Relaxed structures from a DFT study of the Si vacancy on Si-terminated C40 NbSi2(10-11)

They can include metastable forms and reference structures, such as a clean host or a free molecule. Learned potentials proposed many of the starting structures, and made any amorphous part.

A slab (Nb35Si84), relaxed in r2SCAN with the first 55 atoms held:
119
Lattice="11.9856 7.782 0 -11.9856 7.782 0 0 0 24" pbc="T T F"
Nb -3.596 2.395 6.5
Nb 1.199 2.395 6.5
Si -10.728 7.565 6.529
Si -5.934 7.565 6.529
Si -1.14 7.565 6.529
Si 3.654 7.565 6.529
Si 8.449 7.565 6.529
Nb -5.993 10.177 6.5
Nb -1.199 10.177 6.5
Nb 3.596 10.177 6.5
Si -4.794 4.656 7.028
Si 0 4.656 7.028
Si 4.794 4.656 7.028
Si -2.397 12.438 7.028
Si 2.397 12.438 7.028
Si -8.449 6.863 7.642
Si -3.654 6.863 7.642
Si 1.14 6.863 7.642
Si 5.934 6.863 7.642
Si -1.257 14.645 7.642
Si -1.257 1.638 7.699
Si -8.449 9.421 7.699
Si -3.654 9.42 7.699
Si 1.14 9.421 7.699
Si 5.934 9.421 7.699
Si -2.397 3.845 8.313
Si 2.397 3.845 8.313
Si -4.794 11.627 8.313
Si 0 11.627 8.313
Si 4.794 11.627 8.313
Si 1.257 0.936 8.812
Nb -5.993 6.106 8.841
Nb -1.199 6.106 8.841
Nb 3.596 6.106 8.841
Nb 8.39 6.106 8.841
Si -5.934 8.718 8.812
Si -1.14 8.718 8.812
Si 3.654 8.718 8.812
Si 8.449 8.718 8.812
Nb 1.199 13.888 8.841
Nb -4.794 3.143 9.426
Nb 0 3.143 9.426
Nb 4.794 3.143 9.426
Nb -2.397 10.925 9.426
Nb 2.397 10.925 9.426
Si -3.537 5.35 10.04
Si 1.257 5.35 10.04
Si 6.051 5.35 10.04
Nb -8.39 7.962 10.012
Nb -3.596 7.962 10.012
Nb 1.199 7.962 10.012
Nb 5.993 7.962 10.012
Nb 10.787 7.962 10.012
Si -1.14 13.132 10.04
Si 3.654 13.132 10.04
Si -2.408 2.457 10.541
Si 2.374 2.468 10.543
Si -4.794 10.232 10.512
Si -0.001 10.232 10.503
Si 4.793 10.227 10.5
Si -6.054 4.647 11.14
Si -1.246 4.647 11.183
Si 3.554 4.649 11.167
Si -10.862 7.171 11.219
Si -6.057 7.193 11.23
Si -1.246 7.21 11.214
Si 3.539 7.19 11.208
Si 8.328 7.184 11.227
Si -3.639 12.438 11.159
Si 1.155 12.429 11.152
Si -7.188 9.413 11.845
Si -2.43 9.419 11.84
Si 2.357 9.426 11.83
Si 0.003 1.635 11.85
Si 7.193 9.417 11.899
Si -3.53 6.548 12.239
Si 1.247 6.532 12.299
Nb -1.175 11.64 12.313
Nb 3.619 11.629 12.321
Nb -5.96 11.66 12.324
Nb -3.607 3.927 12.362
Si -8.337 6.466 12.4
Si 6.044 6.513 12.404
Si -1.164 14.254 12.39
Nb 1.204 3.89 12.477
Nb -9.569 8.706 12.869
Nb 4.74 8.741 12.927
Nb 9.586 8.681 12.9
Nb -4.819 8.752 12.979
Nb -0.039 8.755 12.959
Si -1.305 3.142 13.42
Si -3.535 10.987 13.446
Si 1.235 10.99 13.446
Si 6.025 10.96 13.432
Si 3.665 3.197 13.475
Nb -5.951 5.738 13.481
Nb -1.165 5.789 13.509
Nb 3.638 5.78 13.486
Nb 8.423 5.762 13.513
Nb 1.241 13.532 13.487
Si 0.013 0.229 13.984
Si -7.196 7.966 14.039
Si 2.383 8.061 14.03
Si 7.119 8.009 14.062
Si -2.387 8.094 14.073
Si -3.582 5.851 14.503
Si 1.304 5.722 14.584
Si 3.648 12.956 14.639
Si 6.047 5.206 14.655
Si 3.535 10.357 14.742
Si -1.123 12.993 14.656
Si 1.446 2.26 14.78
Si -5.965 10.46 14.768
Si -1.245 10.474 14.764
Si -0.052 3.908 15.271
Si 1.185 9.629 15.441
Si 5.795 9.57 15.367
Si -8.269 9.551 15.459
Si -3.586 9.669 15.489

A slab (Nb35Si84), relaxed in r2SCAN with the first 55 atoms held:
119
Lattice="11.9856 7.782 0 -11.9856 7.782 0 0 0 24" pbc="T T F"
Nb -3.596 2.395 6.5
Nb 1.199 2.395 6.5
Si -10.728 7.565 6.529
Si -5.934 7.565 6.529
Si -1.14 7.565 6.529
Si 3.654 7.565 6.529
Si 8.449 7.565 6.529
Nb -5.993 10.177 6.5
Nb -1.199 10.177 6.5
Nb 3.596 10.177 6.5
Si -4.794 4.656 7.028
Si 0 4.656 7.028
Si 4.794 4.656 7.028
Si -2.397 12.438 7.028
Si 2.397 12.438 7.028
Si -8.449 6.863 7.642
Si -3.654 6.863 7.642
Si 1.14 6.863 7.642
Si 5.934 6.863 7.642
Si -1.257 14.645 7.642
Si -1.257 1.638 7.699
Si -8.449 9.421 7.699
Si -3.654 9.42 7.699
Si 1.14 9.421 7.699
Si 5.934 9.421 7.699
Si -2.397 3.845 8.313
Si 2.397 3.845 8.313
Si -4.794 11.627 8.313
Si 0 11.627 8.313
Si 4.794 11.627 8.313
Si 1.257 0.936 8.812
Nb -5.993 6.106 8.841
Nb -1.199 6.106 8.841
Nb 3.596 6.106 8.841
Nb 8.39 6.106 8.841
Si -5.934 8.718 8.812
Si -1.14 8.718 8.812
Si 3.654 8.718 8.812
Si 8.449 8.718 8.812
Nb 1.199 13.888 8.841
Nb -4.794 3.143 9.426
Nb 0 3.143 9.426
Nb 4.794 3.143 9.426
Nb -2.397 10.925 9.426
Nb 2.397 10.925 9.426
Si -3.537 5.35 10.04
Si 1.257 5.35 10.04
Si 6.051 5.35 10.04
Nb -8.39 7.962 10.012
Nb -3.596 7.962 10.012
Nb 1.199 7.962 10.012
Nb 5.993 7.962 10.012
Nb 10.787 7.962 10.012
Si -1.14 13.132 10.04
Si 3.654 13.132 10.04
Si -2.406 2.46 10.525
Si 2.408 2.452 10.494
Si -4.793 10.229 10.506
Si -0.009 10.224 10.507
Si 4.793 10.217 10.528
Si -3.642 12.446 11.145
Si 1.13 12.43 11.143
Si -6.063 4.624 11.166
Si -1.261 4.658 11.156
Si 3.569 4.665 11.152
Si -10.829 7.168 11.231
Si -6.065 7.17 11.241
Si -1.263 7.186 11.234
Si 3.534 7.198 11.242
Si 8.324 7.207 11.247
Si 0.031 1.592 11.801
Si -7.2 9.405 11.84
Si -2.431 9.414 11.841
Si 2.366 9.396 11.852
Si 7.158 9.447 11.893
Nb 1.268 3.865 12.319
Si -3.564 6.517 12.335
Nb -5.95 11.646 12.321
Nb -1.18 11.649 12.316
Nb 3.553 11.666 12.256
Nb -3.58 3.887 12.385
Si -8.356 6.488 12.434
Si 1.218 6.499 12.414
Si 6.005 6.484 12.399
Si -1.174 14.284 12.409
Nb -0.051 8.745 12.946
Nb -9.588 8.763 12.936
Nb -4.822 8.759 12.959
Nb 4.745 8.767 12.988
Nb 9.587 8.776 12.962
Si -0.991 3.16 13.334
Si 3.684 3.206 13.417
Si -3.552 10.982 13.438
Si 1.239 10.956 13.414
Nb -5.971 5.725 13.501
Nb -1.199 5.718 13.532
Nb 8.424 5.746 13.498
Nb 3.615 5.755 13.51
Si 5.891 10.979 13.49
Nb 1.225 13.512 13.495
Si 7.154 7.967 13.946
Si 0.035 0.204 13.984
Si -7.206 8.001 14.05
Si -2.42 8.007 14.064
Si 2.364 8 14.071
Si 1.241 5.217 14.644
Si 1.251 2.666 14.746
Si 6.055 5.21 14.652
Si -3.6 5.576 14.682
Si 3.445 10.488 14.671
Si 3.666 12.906 14.672
Si -1.142 12.952 14.651
Si -6.014 10.443 14.77
Si -1.214 10.425 14.755
Si -2.673 3.366 14.925
Si -8.386 9.624 15.409
Si -3.598 9.625 15.438
Si 1.139 9.586 15.422
Si -0.934 1.81 15.495

A slab (Nb35Si84), relaxed in r2SCAN with the first 55 atoms held:
119
Lattice="11.9856 7.782 0 -11.9856 7.782 0 0 0 24" pbc="T T F"
Nb -3.596 2.395 6.5
Nb 1.199 2.395 6.5
Si -10.728 7.565 6.529
Si -5.934 7.565 6.529
Si -1.14 7.565 6.529
Si 3.654 7.565 6.529
Si 8.449 7.565 6.529
Nb -5.993 10.177 6.5
Nb -1.199 10.177 6.5
Nb 3.596 10.177 6.5
Si -4.794 4.656 7.028
Si 0 4.656 7.028
Si 4.794 4.656 7.028
Si -2.397 12.438 7.028
Si 2.397 12.438 7.028
Si -8.449 6.863 7.642
Si -3.654 6.863 7.642
Si 1.14 6.863 7.642
Si 5.934 6.863 7.642
Si -1.257 14.645 7.642
Si -1.257 1.638 7.699
Si -8.449 9.421 7.699
Si -3.654 9.42 7.699
Si 1.14 9.421 7.699
Si 5.934 9.421 7.699
Si -2.397 3.845 8.313
Si 2.397 3.845 8.313
Si -4.794 11.627 8.313
Si 0 11.627 8.313
Si 4.794 11.627 8.313
Si 1.257 0.936 8.812
Nb -5.993 6.106 8.841
Nb -1.199 6.106 8.841
Nb 3.596 6.106 8.841
Nb 8.39 6.106 8.841
Si -5.934 8.718 8.812
Si -1.14 8.718 8.812
Si 3.654 8.718 8.812
Si 8.449 8.718 8.812
Nb 1.199 13.888 8.841
Nb -4.794 3.143 9.426
Nb 0 3.143 9.426
Nb 4.794 3.143 9.426
Nb -2.397 10.925 9.426
Nb 2.397 10.925 9.426
Si -3.537 5.35 10.04
Si 1.257 5.35 10.04
Si 6.051 5.35 10.04
Nb -8.39 7.962 10.012
Nb -3.596 7.962 10.012
Nb 1.199 7.962 10.012
Nb 5.993 7.962 10.012
Nb 10.787 7.962 10.012
Si -1.14 13.132 10.04
Si 3.654 13.132 10.04
Si -2.397 2.441 10.529
Si 2.393 2.456 10.51
Si -4.784 10.236 10.508
Si -0.024 10.248 10.543
Si 4.786 10.228 10.51
Si -6.058 4.652 11.146
Si -1.258 4.622 11.172
Si 3.552 4.649 11.161
Si -10.842 7.204 11.211
Si -6.028 7.19 11.239
Si -1.291 7.164 11.237
Si 3.527 7.182 11.233
Si 8.324 7.205 11.245
Si -3.645 12.439 11.165
Si 1.166 12.436 11.161
Si -7.176 9.398 11.832
Si -0.044 1.649 11.862
Si -2.402 9.448 11.863
Si 2.369 9.407 11.855
Si 7.17 9.399 11.856
Si -1.132 14.298 12.199
Nb -3.639 3.88 12.26
Nb -5.952 11.646 12.312
Nb 3.604 11.65 12.324
Nb 1.223 3.852 12.356
Si -8.339 6.485 12.396
Si -3.574 6.49 12.43
Si 1.241 6.472 12.382
Si 6.019 6.503 12.412
Nb -1.159 11.706 12.447
Nb -9.582 8.729 12.892
Nb 0.002 8.7 12.901
Nb 4.738 8.751 12.946
Nb 9.558 8.738 13.049
Nb -4.795 8.788 12.987
Si 3.664 3.158 13.405
Si 6.038 10.956 13.423
Si -1.292 3.192 13.504
Nb -5.972 5.731 13.502
Nb -1.176 5.711 13.51
Nb 3.627 5.727 13.519
Nb 8.384 5.799 13.491
Si -3.524 11.036 13.524
Si 1.216 10.993 13.465
Nb 1.24 13.58 13.485
Si -7.175 7.971 14.029
Si -2.383 7.994 14.048
Si 0.125 0.489 14.102
Si 2.377 7.962 14.068
Si 7.116 8.013 14.07
Si -1.219 14.04 14.528
Si 1.231 5.244 14.64
Si -3.744 2.697 14.674
Si -3.528 5.123 14.679
Si 6.043 5.183 14.662
Si -1.174 10.181 14.696
Si 3.633 12.973 14.65
Si 1.409 2.58 14.835
Si 3.589 10.436 14.771
Si -6.085 10.472 14.759
Si -8.326 9.541 15.417
Si 1.156 9.569 15.387
Si 5.936 9.6 15.438
Si -3.59 9.577 15.457

A slab (Nb35Si84), relaxed in r2SCAN with the first 55 atoms held:
119
Lattice="11.9856 7.782 0 -11.9856 7.782 0 0 0 24" pbc="T T F"
Nb -3.596 2.395 6.5
Nb 1.199 2.395 6.5
Si -10.728 7.565 6.529
Si -5.934 7.565 6.529
Si -1.14 7.565 6.529
Si 3.654 7.565 6.529
Si 8.449 7.565 6.529
Nb -5.993 10.177 6.5
Nb -1.199 10.177 6.5
Nb 3.596 10.177 6.5
Si -4.794 4.656 7.028
Si 0 4.656 7.028
Si 4.794 4.656 7.028
Si -2.397 12.438 7.028
Si 2.397 12.438 7.028
Si -8.449 6.863 7.642
Si -3.654 6.863 7.642
Si 1.14 6.863 7.642
Si 5.934 6.863 7.642
Si -1.257 14.645 7.642
Si -1.257 1.638 7.699
Si -8.449 9.421 7.699
Si -3.654 9.42 7.699
Si 1.14 9.421 7.699
Si 5.934 9.421 7.699
Si -2.397 3.845 8.313
Si 2.397 3.845 8.313
Si -4.794 11.627 8.313
Si 0 11.627 8.313
Si 4.794 11.627 8.313
Si 1.257 0.936 8.812
Nb -5.993 6.106 8.841
Nb -1.199 6.106 8.841
Nb 3.596 6.106 8.841
Nb 8.39 6.106 8.841
Si -5.934 8.718 8.812
Si -1.14 8.718 8.812
Si 3.654 8.718 8.812
Si 8.449 8.718 8.812
Nb 1.199 13.888 8.841
Nb -4.794 3.143 9.426
Nb 0 3.143 9.426
Nb 4.794 3.143 9.426
Nb -2.397 10.925 9.426
Nb 2.397 10.925 9.426
Si -3.537 5.35 10.04
Si 1.257 5.35 10.04
Si 6.051 5.35 10.04
Nb -8.39 7.962 10.012
Nb -3.596 7.962 10.012
Nb 1.199 7.962 10.012
Nb 5.993 7.962 10.012
Nb 10.787 7.962 10.012
Si -1.14 13.132 10.04
Si 3.654 13.132 10.04
Si -2.402 2.444 10.503
Si 2.402 2.438 10.531
Si 0.003 10.236 10.506
Si 4.79 10.227 10.514
Si -4.82 10.253 10.544
Si -1.26 4.655 11.141
Si -6.037 4.649 11.151
Si 3.53 4.63 11.171
Si -6.08 7.179 11.228
Si -1.248 7.189 11.23
Si 3.516 7.181 11.241
Si 8.336 7.19 11.221
Si -3.639 12.43 11.168
Si 1.157 12.438 11.161
Si -10.834 7.197 11.253
Si -2.394 9.409 11.836
Si 7.157 9.409 11.847
Si -0.018 1.611 11.851
Si 2.379 9.408 11.853
Si -7.208 9.451 11.869
Nb -3.578 3.856 12.313
Nb 1.16 3.883 12.256
Si 6.04 6.534 12.261
Nb 3.628 11.646 12.323
Nb -1.164 11.653 12.323
Si -8.361 6.502 12.434
Si -3.531 6.466 12.386
Si 1.221 6.496 12.427
Si -1.156 14.282 12.417
Nb -5.974 11.683 12.457
Nb -4.755 8.698 12.866
Nb 9.543 8.736 12.94
Nb -0.019 8.772 12.945
Nb -9.619 8.783 13.004
Nb 4.767 8.753 12.979
Si -1.154 3.168 13.403
Si 1.263 10.983 13.441
Si 6.03 10.99 13.438
Si 3.529 3.218 13.51
Nb -1.163 5.726 13.498
Nb -5.95 5.755 13.489
Nb 3.603 5.753 13.496
Nb 8.421 5.76 13.507
Si -3.555 10.959 13.451
Nb 1.221 13.533 13.516
Si -2.369 7.961 14.024
Si -7.093 8.09 14
Si -0.023 0.218 14.074
Si 2.364 8.009 14.063
Si 7.197 8.07 14.077
Si 5.997 5.8 14.542
Si -3.546 5.21 14.636
Si 1.062 2.72 14.676
Si 1.263 5.137 14.665
Si -1.153 12.968 14.659
Si 3.667 12.991 14.665
Si -3.583 2.658 14.762
Si -5.827 10.122 14.784
Si -1.221 10.444 14.769
Si 3.533 10.431 14.758
Si -1.248 1.814 15.418
Si -3.54 9.515 15.393
Si 1.189 9.608 15.437
Si 5.986 9.672 15.449

A slab (Nb35Si84), relaxed in r2SCAN with the first 55 atoms held:
119
Lattice="11.9856 7.782 0 -11.9856 7.782 0 0 0 24" pbc="T T F"
Nb -3.596 2.395 6.5
Nb 1.199 2.395 6.5
Si -10.728 7.565 6.529
Si -5.934 7.565 6.529
Si -1.14 7.565 6.529
Si 3.654 7.565 6.529
Si 8.449 7.565 6.529
Nb -5.993 10.177 6.5
Nb -1.199 10.177 6.5
Nb 3.596 10.177 6.5
Si -4.794 4.656 7.028
Si 0 4.656 7.028
Si 4.794 4.656 7.028
Si -2.397 12.438 7.028
Si 2.397 12.438 7.028
Si -8.449 6.863 7.642
Si -3.654 6.863 7.642
Si 1.14 6.863 7.642
Si 5.934 6.863 7.642
Si -1.257 14.645 7.642
Si -1.257 1.638 7.699
Si -8.449 9.421 7.699
Si -3.654 9.42 7.699
Si 1.14 9.421 7.699
Si 5.934 9.421 7.699
Si -2.397 3.845 8.313
Si 2.397 3.845 8.313
Si -4.794 11.627 8.313
Si 0 11.627 8.313
Si 4.794 11.627 8.313
Si 1.257 0.936 8.812
Nb -5.993 6.106 8.841
Nb -1.199 6.106 8.841
Nb 3.596 6.106 8.841
Nb 8.39 6.106 8.841
Si -5.934 8.718 8.812
Si -1.14 8.718 8.812
Si 3.654 8.718 8.812
Si 8.449 8.718 8.812
Nb 1.199 13.888 8.841
Nb -4.794 3.143 9.426
Nb 0 3.143 9.426
Nb 4.794 3.143 9.426
Nb -2.397 10.925 9.426
Nb 2.397 10.925 9.426
Si -3.537 5.35 10.04
Si 1.257 5.35 10.04
Si 6.051 5.35 10.04
Nb -8.39 7.962 10.012
Nb -3.596 7.962 10.012
Nb 1.199 7.962 10.012
Nb 5.993 7.962 10.012
Nb 10.787 7.962 10.012
Si -1.14 13.132 10.04
Si 3.654 13.132 10.04
Si -2.398 2.45 10.507
Si 2.394 2.447 10.506
Si -4.81 10.242 10.541
Si -0.006 10.233 10.506
Si 4.792 10.231 10.512
Si 3.542 4.646 11.153
Si -6.034 4.659 11.159
Si -1.244 4.651 11.155
Si -10.867 7.178 11.226
Si -6.051 7.193 11.243
Si -1.262 7.189 11.229
Si 3.524 7.191 11.231
Si 8.345 7.196 11.222
Si -3.639 12.43 11.168
Si 1.154 12.434 11.153
Si 2.388 9.41 11.848
Si 7.161 9.415 11.839
Si -0.038 1.627 11.851
Si -7.187 9.421 11.908
Si -2.434 9.411 11.87
Si 6.05 6.547 12.236
Nb -3.578 3.868 12.313
Nb 1.223 3.852 12.329
Nb -1.171 11.64 12.329
Nb 3.628 11.651 12.326
Nb 6.015 3.93 12.374
Si -8.362 6.505 12.404
Si -3.557 6.507 12.418
Si 1.234 6.497 12.404
Si -1.182 14.275 12.41
Nb -9.647 8.742 12.93
Nb -0.001 8.761 12.923
Nb 9.551 8.765 12.945
Nb -4.795 8.729 12.97
Nb 4.768 8.743 12.976
Si -1.162 3.2 13.44
Si 3.643 3.177 13.448
Si 1.254 10.991 13.412
Si 6.04 10.986 13.428
Nb -1.168 5.745 13.495
Nb -5.968 5.757 13.519
Nb 3.628 5.752 13.487
Nb 8.408 5.754 13.492
Si -3.609 10.957 13.527
Nb 1.206 13.534 13.5
Si -0.041 0.22 14.04
Si -2.335 8.006 14.044
Si -7.3 7.976 14.098
Si 2.372 7.998 14.069
Si 7.207 8.073 14.072
Si 6.007 5.834 14.504
Si 1.235 5.196 14.63
Si -1.153 12.938 14.649
Si 3.632 12.99 14.649
Si 1.118 2.557 14.734
Si -3.539 5.204 14.653
Si -1.294 10.37 14.748
Si -3.63 2.69 14.776
Si 3.546 10.427 14.774
Si -1.22 1.81 15.428
Si -8.609 9.568 15.376
Si 1.151 9.616 15.378
Si 5.973 9.662 15.442
Si -3.521 9.508 15.455

A slab (Nb35Si84), relaxed in r2SCAN with the first 55 atoms held:
119
Lattice="11.9856 7.782 0 -11.9856 7.782 0 0 0 24" pbc="T T F"
Nb -3.596 2.395 6.5
Nb 1.199 2.395 6.5
Si -10.728 7.565 6.529
Si -5.934 7.565 6.529
Si -1.14 7.565 6.529
Si 3.654 7.565 6.529
Si 8.449 7.565 6.529
Nb -5.993 10.177 6.5
Nb -1.199 10.177 6.5
Nb 3.596 10.177 6.5
Si -4.794 4.656 7.028
Si 0 4.656 7.028
Si 4.794 4.656 7.028
Si -2.397 12.438 7.028
Si 2.397 12.438 7.028
Si -8.449 6.863 7.642
Si -3.654 6.863 7.642
Si 1.14 6.863 7.642
Si 5.934 6.863 7.642
Si -1.257 14.645 7.642
Si -1.257 1.638 7.699
Si -8.449 9.421 7.699
Si -3.654 9.42 7.699
Si 1.14 9.421 7.699
Si 5.934 9.421 7.699
Si -2.397 3.845 8.313
Si 2.397 3.845 8.313
Si -4.794 11.627 8.313
Si 0 11.627 8.313
Si 4.794 11.627 8.313
Si 1.257 0.936 8.812
Nb -5.993 6.106 8.841
Nb -1.199 6.106 8.841
Nb 3.596 6.106 8.841
Nb 8.39 6.106 8.841
Si -5.934 8.718 8.812
Si -1.14 8.718 8.812
Si 3.654 8.718 8.812
Si 8.449 8.718 8.812
Nb 1.199 13.888 8.841
Nb -4.794 3.143 9.426
Nb 0 3.143 9.426
Nb 4.794 3.143 9.426
Nb -2.397 10.925 9.426
Nb 2.397 10.925 9.426
Si -3.537 5.35 10.04
Si 1.257 5.35 10.04
Si 6.051 5.35 10.04
Nb -8.39 7.962 10.012
Nb -3.596 7.962 10.012
Nb 1.199 7.962 10.012
Nb 5.993 7.962 10.012
Nb 10.787 7.962 10.012
Si -1.14 13.132 10.04
Si 3.654 13.132 10.04
Si -2.404 2.449 10.544
Si 2.405 2.454 10.494
Si -4.784 10.238 10.508
Si -0.026 10.246 10.546
Si 4.784 10.23 10.509
Si -6.057 4.643 11.146
Si -1.263 4.638 11.163
Si 3.569 4.654 11.156
Si -10.826 7.185 11.206
Si -6.036 7.19 11.234
Si -1.284 7.172 11.236
Si 3.515 7.177 11.227
Si -3.642 12.449 11.165
Si 1.161 12.43 11.165
Si 8.322 7.218 11.253
Si 0.01 1.595 11.822
Si -7.171 9.402 11.827
Si 2.355 9.406 11.855
Si 7.171 9.423 11.903
Si -2.405 9.456 11.858
Si -1.122 14.308 12.202
Nb 1.247 3.838 12.333
Nb -3.625 3.914 12.305
Nb -5.947 11.65 12.318
Nb 3.606 11.638 12.337
Si -8.344 6.48 12.393
Si -3.571 6.52 12.351
Si 1.211 6.454 12.395
Si 6.019 6.511 12.408
Nb -1.17 11.713 12.441
Nb -9.569 8.725 12.886
Nb -0.008 8.699 12.904
Nb 4.714 8.742 12.938
Nb -4.798 8.786 12.976
Nb 9.569 8.729 13.056
Si -1.058 3.152 13.353
Si 3.671 3.159 13.407
Nb -5.975 5.73 13.493
Nb -1.202 5.691 13.534
Nb 3.608 5.724 13.51
Nb 8.378 5.81 13.498
Si -3.531 11.041 13.52
Si 1.201 10.995 13.467
Si 6.011 10.954 13.457
Nb 1.23 13.582 13.487
Si -7.177 7.975 14.028
Si 2.355 7.952 14.043
Si 0.135 0.485 14.101
Si -2.398 7.984 14.059
Si 7.044 8.007 14.101
Si -1.233 14.069 14.534
Si -3.604 5.417 14.643
Si 3.624 12.973 14.634
Si 1.219 5.189 14.654
Si 6.03 5.187 14.661
Si -1.172 10.206 14.697
Si 3.519 10.356 14.746
Si 1.384 2.582 14.812
Si -2.839 3.184 14.817
Si -6.071 10.457 14.764
Si -8.333 9.548 15.414
Si 1.156 9.549 15.387
Si 5.772 9.595 15.4
Si -3.613 9.588 15.452

A slab (Nb35Si84), relaxed in r2SCAN with the first 55 atoms held:
119
Lattice="11.9856 7.782 0 -11.9856 7.782 0 0 0 24" pbc="T T F"
Nb -3.596 2.395 6.5
Nb 1.199 2.395 6.5
Si -10.728 7.565 6.529
Si -5.934 7.565 6.529
Si -1.14 7.565 6.529
Si 3.654 7.565 6.529
Si 8.449 7.565 6.529
Nb -5.993 10.177 6.5
Nb -1.199 10.177 6.5
Nb 3.596 10.177 6.5
Si -4.794 4.656 7.028
Si 0 4.656 7.028
Si 4.794 4.656 7.028
Si -2.397 12.438 7.028
Si 2.397 12.438 7.028
Si -8.449 6.863 7.642
Si -3.654 6.863 7.642
Si 1.14 6.863 7.642
Si 5.934 6.863 7.642
Si -1.257 14.645 7.642
Si -1.257 1.638 7.699
Si -8.449 9.421 7.699
Si -3.654 9.42 7.699
Si 1.14 9.421 7.699
Si 5.934 9.421 7.699
Si -2.397 3.845 8.313
Si 2.397 3.845 8.313
Si -4.794 11.627 8.313
Si 0 11.627 8.313
Si 4.794 11.627 8.313
Si 1.257 0.936 8.812
Nb -5.993 6.106 8.841
Nb -1.199 6.106 8.841
Nb 3.596 6.106 8.841
Nb 8.39 6.106 8.841
Si -5.934 8.718 8.812
Si -1.14 8.718 8.812
Si 3.654 8.718 8.812
Si 8.449 8.718 8.812
Nb 1.199 13.888 8.841
Nb -4.794 3.143 9.426
Nb 0 3.143 9.426
Nb 4.794 3.143 9.426
Nb -2.397 10.925 9.426
Nb 2.397 10.925 9.426
Si -3.537 5.35 10.04
Si 1.257 5.35 10.04
Si 6.051 5.35 10.04
Nb -8.39 7.962 10.012
Nb -3.596 7.962 10.012
Nb 1.199 7.962 10.012
Nb 5.993 7.962 10.012
Nb 10.787 7.962 10.012
Si -1.14 13.132 10.04
Si 3.654 13.132 10.04
Si -2.401 2.445 10.506
Si 2.397 2.448 10.504
Si -4.789 10.233 10.509
Si -0.017 10.237 10.527
Si 4.792 10.231 10.509
Si -3.647 12.441 11.149
Si 1.154 12.447 11.148
Si -1.242 4.649 11.153
Si -6.042 4.652 11.157
Si 3.558 4.653 11.151
Si -10.865 7.19 11.232
Si -6.045 7.191 11.239
Si -1.282 7.178 11.225
Si 3.537 7.19 11.233
Si 8.331 7.196 11.228
Si -0.028 1.629 11.846
Si -7.203 9.405 11.844
Si -2.405 9.43 11.858
Si 2.376 9.403 11.85
Si 7.16 9.408 11.852
Nb -3.567 3.863 12.317
Nb 1.233 3.859 12.322
Nb -5.953 11.648 12.316
Nb 3.61 11.649 12.322
Si -8.366 6.5 12.413
Si -3.571 6.504 12.419
Si 1.246 6.477 12.399
Si 6.034 6.51 12.414
Nb -1.166 11.68 12.375
Si -1.169 14.278 12.481
Nb -0.009 8.696 12.915
Nb -9.605 8.765 12.926
Nb -4.808 8.778 12.976
Nb 4.762 8.762 12.957
Nb 9.559 8.779 12.952
Si -1.149 3.209 13.436
Si 3.66 3.192 13.414
Nb 8.366 5.773 13.448
Si 1.209 10.965 13.435
Si 6.039 10.983 13.432
Nb 3.632 5.744 13.502
Nb -5.984 5.751 13.507
Nb -1.177 5.754 13.496
Si -3.521 11.021 13.481
Nb 1.234 13.529 13.482
Si 0.017 0.275 14.028
Si -7.207 8.006 14.057
Si -2.391 8.012 14.059
Si 2.39 7.971 14.063
Si 7.179 8.021 14.066
Si 1.245 5.216 14.634
Si -3.557 5.194 14.654
Si 6.038 5.177 14.655
Si -1.161 10.296 14.683
Si 3.625 12.969 14.657
Si -3.659 2.65 14.755
Si 1.17 2.633 14.751
Si -6.067 10.442 14.767
Si 3.565 10.437 14.777
Si -1.199 1.852 15.436
Si -8.42 9.604 15.402
Si -3.613 9.601 15.426
Si 1.159 9.574 15.385
Si 5.974 9.612 15.429
